DFT results

According to PET-MAD (a learned potential), O_ads on Co(0001) covered with one monolayer of Be (strain = -4.8%) has an oxygen adsorption energy (θ = 1/4 ML) of -5.08 eV, a differential O chemisorption energy (1/4 → 1/2 ML) of -5.09 eV, a differential O adsorption energy from 1/2 to 1 ML of -2.70 eV and a frequency of the oxygen vibration normal to the surface at 1/4 ML coverage of 520 cm⁻¹.

According to r2SCAN, C for Si in the film (site 6, with 4 Ti, 1 Ge and 1 Si as neighbours) at a contact of amorphous Ti0.50(Si,Ge)0.50 on Si0.5Ge0.5, sample 12 has a volume expansion caused by the dopant of -11.6 Å^3, a residual ΔE after dopant removal of -0.00012 eV and a magnitude of the residual volume change after removing the dopant of 0.16 Å^3.